First-principles data

With MACE-MPA-0 (machine-learned potential), we obtain for HfIn6 (Fm-3m) a formation energy of -0.1 eV per atom.